Computed values

formula; case; theory; result
beta-V2O5; biaxial ε_∥ = -1.2%, (001) plane; HSE06+D3(BJ); lowest q = 0 optical phonon frequency ν_opt (minus sign if imaginary) 96.19 cm-1
chalcopyrite MgSiAs2; -; PBEsol0; volume per atom 23 Å^3/atom